Calculated properties

Compound  Space group  Theory  ΔEf [eV atom⁻¹]
monoclinic NaTlMnBr₄  P2₁/m, no. 11  r²SCAN+U+rVV10  -1.27